Simulation summary

crystal; symmetry; system; theory; remark; result
(100) Cd2OSe surface; No. 36; thickness t = 7.5 Å; HSE06 hybrid DFT; -; electron affinity (EA) 4.27 eV
Sr2AlNbO6; I4/m; As substituting for O (site 1 of 2), 1 in 24; DFT (PBEsol); -; substitution energy E_sub 9.07 eV
TlCu3Se2; -; (100) film, about 14 Å thick, with S for the outermost Se; DFT (PBEsol); -; ionization potential (IP) 3.95 eV
Zr5FeSb3; P63/mcm; Ni substituting for Fe, 1 in 4; DFT (PBEsol); -; "electronic density of states near the Fermi level (within about 0.4 eV) 0.717 states/eV per atom; spin polarization near the Fermi level -1.70 %; total spin moment m_s of the cell 1.37 Bohr magnetons; largest single-site spin moment (m_max) 0.669 Bohr magnetons"
MnBeTe2; Cm; -; LC-ωPBE; not the ground state; largest single-site spin moment (m_max) 4.644 Bohr magnetons
BeCdSe2; No. 31; -; PET-MAD-S 1.6 (machine-learned potential); without LO-TO splitting; highest phonon wavenumber at q = 0 (without LO–TO splitting) 511 1/cm
InTeS2; R-3m; (10-10) surface, 5.4 Å film; DFT-LDA; doubtful: it includes the strain energy of another functional's geometry; surface formation energy 0.60 J/m²
(110) TiRhCoZn surface; No. 216; thickness t = 10.4 Å; r2SCAN meta-GGA; -; electronic density of states near the Fermi level (within about 0.2 eV) 0.591 states/eV per atom
CaRuO3; R-3c; -; SevenNet-l3i5 (machine-learned potential); -; enthalpy of formation -1.78 eV/atom
La2YPt2; No. 127; neutral antisite Y on the Pt sublattice (Y_Pt), 30 atoms/cell; r2SCAN meta-GGA; -; electronic density of states near the Fermi level (within about 0.4 eV) 0.958 states/eV per atom
ScCuSSe; C2/m; (100) surface, 12.4 Å film; r2SCAN meta-GGA; -; electron affinity (EA) 3.95 eV
avogadrite (KBF4); -; (001) surface, thickness t = 10.5 Å; r2SCAN+rVV10; -; surface formation energy 0.26 J/m²
Heusler FeCo2Ge; No. 225; -; r2SCAN+rVV10; -; "electronic density of states near the Fermi level (within about 0.4 eV) 0.237 states/eV per atom; largest single-site spin moment (m_max) 3.142 Bohr magnetons"
Sr2Pt4AlGe3; No. 115; In-on-Ge substitution (In_Ge) (4-fold site), 1 of 12 replaced; r2SCAN meta-GGA; -; substitution energy E_sub 0.16 eV
NaZr2TiF11; C2/m; neutral O interstitial, 30-atom cell; PBEsol+DMFT; -; "largest long-lived d-shell local moment in the paramagnetic state 0.997 Bohr magnetons; largest instantaneous d-shell magnetic moment 1.307 Bohr magnetons"
Fr3IrF6; No. 225; neutral native Ir interstitial (Ir_i), 30 atoms/cell; DFT (PBEsol); doubtful: differences from other cells or methods may come from unequal k-meshes, smearings or other settings; largest single-site spin moment (m_max) 0.527 Bohr magnetons